Calculated properties

rutile TiO2 (space group No. 136), Pt-for-Ti substitution, charge -1, spin 1/2, about D2h symmetry, nucleus: Ti with 6 O at 1.88 to 1.99 Å, 3.58 Å from the atom with the most spin, mean of 4 alike / HSE06 (remark: hardly checked against measurements for such a metal; much of the isotropic part may be the PAW potential's error; the orbital term is left out, and may be large) / isotropic ⁴⁷Ti hyperfine coupling a: 5.10 MHz
Mg-doped zinc-blende BeO (16.7% of cations replaced), stress-free, one quasi-random Be40Mg8O48 cell / r2SCAN (remark: not checked against measurements) / lattice constant a: 3.927 Å
W monomer on Cu(111) with a quarter of the first-layer atoms replaced by Ti / transition-state theory on PBEsol with r2SCAN+rVV10's prefactor (remark: not checked against measurements; the adatom is metastable, as it's lower once it enters or rearranges the surface; the added element's arrangement is assumed; only a scale, as the barrier is under 3 kT) / rate per path of hopping in the easiest direction (100 °C): 6.6e+10 s⁻¹ / rate per path of hopping in the easiest direction (250 °C): 1.4e+11 s⁻¹ / rate per path of hopping in the easiest direction (400 °C): 2.1e+11 s⁻¹
MoP (space group No. 187), Ni at an interstitial site / r2SCAN / Bader charge of Ni: -0.48 e / magnetic moment of Ni: 0 μB / relaxation volume: 11.7 Å³ / shortest Ni-P distance: 2.04 Å / shortest Ni-Mo distance: 2.54 Å
monoclinic HfO2 (space group No. 14), defect pair of an O vacancy and a Sc-for-Hf substitution, in its lowest form at each charge / HSE06 (remark: not checked against measurements) / change in formation energy at a hydrostatic volume change of -1.5% (charge +1, Fermi level at the valence band top): -21 meV / change in formation energy at a hydrostatic volume change of +1.5% (charge +1, Fermi level at the valence band top): 8 meV / change in formation energy at -2% biaxial strain in the (001) plane (charge +1, Fermi level at the valence band top): -124 meV / change in formation energy at +2% biaxial strain in the (001) plane (charge +1, Fermi level at the valence band top): -1 meV / change in formation energy at -1% strain under uniaxial stress along [100] (charge +1, Fermi level at the valence band top): -20 meV / change in formation energy at +1% strain under uniaxial stress along [100] (charge +1, Fermi level at the valence band top): 15 meV
near-interface oxygen vacancy in a-ZrO2/a-SiO2, 5.6 Å into the amorphous SiO2 from interface 2, at a site bonded to 2 Si / r2SCAN (remark: one site in one model; includes a wider rearrangement of the stack; not converged with the cell's size; the same calculation in HSE06 missed its lab check) / transition level above valence band of amorphous ZrO2 (+2/0): 1.86 eV
amorphous In-Ga-O with In:Ga = 1:5, O atom (bonded to 3 Ga; 2.82 Å from the defect) at an O vacancy holding two H (charge +2; as one H on metal and a hydroxyl; the missing O was bonded to 3 Ga; nearest metals Ga at 1.8 Å, Ga at 2.1 Å, Ga at 2.1 Å, Ga at 3.1 Å and Ga at 3.6 Å) / HSE06 on r2SCAN geometries (remark: such values missed their lab check; a learned potential made the glass) / quadrupole coupling C_Q of ¹⁷O: 5.82 MHz
amorphous In-Ga-O with In:Ga = 3:1, O atom (bonded to 3 In; 3.68 Å from the defect) at interstitial H (charge +1; as a hydroxyl; nearest metals Ga at 2.4 Å, In at 2.6 Å, In at 2.7 Å, In at 2.9 Å and In at 3.1 Å) / r2SCAN (remark: such values missed their lab check; a learned potential made the glass; the sign means little, as η is near 1) / quadrupole coupling C_Q of ¹⁷O: 1.78 MHz / field-gradient asymmetry η: 0.98
a bilayer of ZrSSe (S-Zr-Se from the bottom) on SnS2 in AbC AcB stacking, sites lettered from the bottom, anions in capitals, strained to a common lattice / LDA (remark: not checked against measurements) / valence band maximum relative to the vacuum above: -5.891 eV / conduction band minimum relative to the vacuum above: -5.630 eV
cobalt interstitial in amorphous Ge2As3Se5, charge 0, mean over cells / r2SCAN+rVV10 on r2SCAN geometries (remark: not checked against measurements; a learned potential made the glass; the guest binds to a flaw of the glass in some cells; charge or spin leaves the guest in some cells; an electronic state is unsure; a lower path may be missing) / barrier to migrate 10 Å from its lowest site: 1.23 eV
CoSi2(111) (bare, Si-Co-Si termination), Cl atom (in Cl3Nb; bonded to Nb) of reacted NbCl5 (split into Cl3Nb (on Co and Si) and 2 × Cl (on Si)), coverage 0.91 per nm² / r2SCAN ΔSCF on r2SCAN+rVV10 geometries (remark: not checked against measurements; other products may be lower) / core-level Cl 2p3/2 binding-energy shift (relative to Cl bonded to Nb in gaseous NbCl5, a mean over 5 such atoms, after adding the adsorbate-free surface's work function): -2.91 eV / initial-state part of the Cl 2p3/2 shift (relative to Cl bonded to Nb in gaseous NbCl5, a mean over 5 such atoms, after adding the adsorbate-free surface's work function): -0.89 eV / final-state (screening) part of the Cl 2p3/2 shift (relative to Cl bonded to Nb in gaseous NbCl5, a mean over 5 such atoms, after adding the adsorbate-free surface's work function): -2.02 eV
reaction Ti(CH3)2Cp2* → Ti(CH3)Cp2* + CH3* on Si/Ti-terminated C54-TiSi2(131) (axes a < b < c) / harmonic transition-state theory on optB88-vdW//rev-vdW-DF2 (remark: the same calculation in rev-vdW-DF2 missed its lab check on barriers; the barrier may be too low, as DFT didn't follow the whole path) / log10 of the forward rate constant in s⁻¹ (200 °C): 10.0 / log10 of the forward rate constant in s⁻¹ (300 °C): 10.7 / log10 of the forward rate constant in s⁻¹ (400 °C): 11.1 / log10 of the reaction probability per collision from the gas (300 °C): 0.0
diamond-cubic Ge (space group No. 227), defect pair of a substitutional S dopant and a substitutional B dopant, in its lowest form at each charge / HSE06 / lowest principal value of the elastic dipole (positive if it expands the crystal) (charge 0): -12.3 eV / middle principal value of the elastic dipole (positive if it expands the crystal) (charge 0): -11.9 eV / highest principal value of the elastic dipole (positive if it expands the crystal) (charge 0): -1.8 eV
gaseous AlCl2(OPh), name: dichloro(phenoxo)aluminium / CCSD(T)//ωB97X-D3(BJ) (remark: not checked against measurements) / vertical ionization energy: 8.80 eV / adiabatic ionization energy: 8.42 eV / adiabatic electron affinity: 1.27 eV / anion vertical detachment energy: 2.74 eV
Mo (space group No. 229), random distribution of Hf on the Mo sublattice, 3.0 per 100 lattice sites / PBEsol / root-mean-square displacement of the atoms from their lattice sites: 0.03 Å / largest principal strain against the perfect crystal at equal volume (in any cell, uncertain by up to 2 points): 0.1 %
the reaction Ru(C6H6)(chd)* → Ru(C6H6)* + chd* on Al-terminated RuAl(100) precovered with 22.3 Ru per nm², 1.61 nm² cell, chd: 1,3-cyclohexadiene / RPBE//rev-vdW-DF2 (remark: the surface itself rearranges; an adsorbate's ring lies on the surface, and has nearly left its metal; it may split as it lands; the search may have missed a lower arrangement of the layer; no saddle, and the path may rise further) / energy of the proposed path's top above the adsorbed reactant: 1.40 eV
SiO2 on biaxially strained Si0.75Ge0.25(110) (in-plane lattice constant of Si), Si dangling bond (backed by three Si, a centre of the Pb family) near the interface, 0.7 Å into the Si0.75Ge0.25 from interface 2, total charge 0, reaction: Si-H → H in one of that atom's back bonds / RPBE (remark: one path at one site in one model; the same calculation in HSE06 missed its lab check) / forward barrier: 1.85 eV
ordered Hf0.5Zr0.5O2 (space group No. 7), defect pair of a Ta-for-Hf substitution and a C-for-O substitution, polar orthorhombic phase, Hf and Zr in alternate (001) planes, charge 0, spin 1/2, on the O site with 2 Hf and 1 Zr at a mean 2.11 Å, about C1 symmetry, nucleus: Zr with 6 O at 2.04 to 2.30 Å and 1 C at 2.26 Å, 2.26 Å from the atom with the most spin / HSE06 (remark: hardly checked against measurements for such a metal; this charge is never the stable one; the isotropic part is numerically unsure by about 3 MHz; the isotropic part lacks core polarization) / isotropic ⁹¹Zr hyperfine coupling a: 3.56 MHz
H3PO4 attack on a Ge(OH)3-OSiH3 cluster representing oxidized SiGe with Ge–O bond rupture in aqueous medium, 2 further explicit waters, etchant at 1 mol/L, associative path / ωB97M-V/C-PCM//B3LYP-D4 (remark: this method missed its lab check) / Gibbs energy barrier at 25 °C (largest rise from the reactants or any minimum reached first): 41.3 kJ/mol / log10 of the Eyring rate per bond in s⁻¹ (25 °C, 1 mol/L of etchant): 5.6
amorphous indium gallium zinc oxide with an atomic ratio of In:Ga:Zn = 4:1:1, O atom (bonded to 1 In and 2 Ga; to 2 In and 2 Ga without the defect; 1.93 Å from the defect) at an O vacancy (charge +2; the missing O was bonded to 2 In and 1 Ga; nearest metals In at 2.0 Å, Ga at 2.1 Å, In at 2.7 Å, Zn at 3.1 Å and Ga at 3.1 Å) / r2SCAN (remark: such values missed their lab check; a learned potential made the glass; the sign means little, as η is near 1) / quadrupole coupling C_Q of ¹⁷O: -3.93 MHz / field-gradient asymmetry η: 0.98
hydroxylated β-Ga2O3(010), with 5.8 terminal OH and 5.8 bridging OH per nm², N atom (in H3N2; bonded to H and N, and to Ga of the surface; accepting an H bond from O) of the adsorbed product of the step OH* + N2H4 → NHNH2* + H2O, coverage 0.73 per nm² / HSE06 ΔSCF on r2SCAN+rVV10 geometries (remark: its lab check passed, but had no case like this; the product may have lower forms) / core-level N 1s binding energy (from the vacuum level of the adsorbate-free surface, calibrated to one measured line): 403.72 eV
Sc diffusion in the Al bulk / RPBE (remark: the same calculation in r2SCAN missed its lab check) / migration barrier of the pair of substitutional Sc and a vacancy on Al sites: 0.87 eV
reaction SiH3CH3* → SiH2CH3* + H* on Si-terminated PtSi(011) (axes b < a < c) precovered with 5.1 F per nm², 1.58 nm² cell / harmonic transition-state theory on r2SCAN+rVV10//rev-vdW-DF2 (remark: the same calculation in rev-vdW-DF2 missed its lab check on clean surfaces' barriers; it may split as it lands) / log10 of the forward rate constant in s⁻¹ (200 °C): 8.1 / log10 of the forward rate constant in s⁻¹ (300 °C): 8.8 / log10 of the forward rate constant in s⁻¹ (400 °C): 9.3
otherwise H-covered Si(001)-2×1, reaction SnH3* + H* → SnH2* + H2(g) (elimination from an adsorbed fragment; the group's H leaves with the other site's H) at the two atoms of one dimer (Si-SnH3 and Si-H), 2.36 nm² cell / r2SCAN+rVV10 (remark: not checked against measurements; the path's product lies well above the lowest) / reaction energy (to the separated products): 2.01 eV
Ni grown on Ni(111) by thermal ALD with NiCp(NO) as the precursor and CH3CH2I then H2 as sequential co-reactants, doses: 10 Pa for 2 s then 100 Pa for 10 s then 100 Pa for 10 s, with 5 s purges / a mean-field microkinetic model on r2SCAN+rVV10//rev-vdW-DF2 (worse than guessing on published processes) (remark: this model missed its lab check; the model has no sink for the precursor's carbon, so any that stays limits growth; no growth of Ni, with solid NiO favoured; that may be false, as this functional puts deposition too far uphill) / net Ni growth per cycle (100 °C): 0.00 atoms/nm²
amorphous form of InGaZnO4, In atom (neighbours O at 2.05, 2.12, 2.23 and 2.29 Å; nearest metal Zn at 3.17 Å; 3.93 Å from the defect) at an O vacancy holding one H (charge 0; as H on metal; the missing O was bonded to 3 In; nearest metals In at 2.0 Å, In at 2.2 Å, In at 2.3 Å, Zn at 3.1 Å and In at 3.1 Å) / HSE06 on r2SCAN geometries (remark: a learned potential made the glass; the structure isn't a minimum in HSE06; it may ionize in a larger cell; this form is never the stable one in HSE06) / net s spin on the atom (in its PAW sphere): 0.028 electrons / net p spin on the atom (in its PAW sphere): 0.020 electrons / net d spin on the atom (in its PAW sphere): 0.007 electrons
pristine (10-10) facet of GaN, recoil ejection of N from the surface, kick along the outward normal to the N atom, which has 3 N-Ga bonds to the surface and is outermost, 0.99 nm² cell at 0 K, one trajectory after a recoil of 8.135 eV / r2SCAN molecular dynamics / rise of the N (at 68.63 fs): 3.56 Å / rise of the N (at 87.64 fs): 4.03 Å
cleavage of the Zn–O bond of the Zn(OH)(H2O)2–OZn(OH)(H2O)2 cluster by HCl in aqueous solution (model of In, Ga, Zn or Sn oxide, e.g. IGZO or ITO), 3 further explicit waters, etchant at 1 mol/L, its parts already together, a path on which the metal first binds the new group / ωB97M-V/SMD//B3LYP-D4 (remark: this method missed its lab check; the change with temperature is unreliable; the metal has fewer neighbors than in many solids, so may react far more easily than its film; the metal may hold too few waters; ωB97M-V's barriers on metals are below measured ones; forms with a further bridge, which can be much lower, were left out) / Gibbs energy barrier at 80 °C (largest rise from the reactants or any minimum reached first): 43.5 kJ/mol / log10 of the Eyring rate per bond in s⁻¹ (80 °C, 1 mol/L of preassociated etchant): 6.4
wurtzite BeO (space group No. 186), Ca-for-Be substitution / HSE06 / highest stable charge: 1 e / lowest stable charge: -2 e
rhombohedral LaAlO3, defect pair of a Mg-for-Al substitution and a F-for-O substitution, in its lowest form at each charge / HSE06 (remark: rough, as the host's stress is far from linear; the supercell may bias an open shell's anisotropy; not checked against measurements) / lowest principal value of the elastic dipole (positive if it expands the crystal) (charge +2, Fermi level at the valence band top): 5.3 eV / middle principal value of the elastic dipole (positive if it expands the crystal) (charge +2, Fermi level at the valence band top): 11.3 eV / highest principal value of the elastic dipole (positive if it expands the crystal) (charge +2, Fermi level at the valence band top): 17.9 eV
amorphous In-Zn-O with In:Zn = 5:1, Zn atom (bonded to 4 O at 1.97 to 2.04 Å), defect-free, quenched sample 3 / LAK on r2SCAN geometries (remark: such values missed their lab check; a learned potential made the glass) / quadrupole coupling C_Q of ⁶⁷Zn: 16.8 MHz
SiH3N(CH3)2* → N(CH3)2* + SiH3* on Br-precovered, Si-terminated Mo3Si(110) (7.4 Br/nm²), 1.35 nm² cell / optB88-vdW//rev-vdW-DF2 (remark: the same calculation in rev-vdW-DF2 missed its lab check on clean surfaces' barriers) / activation barrier from the adsorbed reactant: 3.63 eV / energy of the transition state relative to the gas-phase reactant: 3.07 eV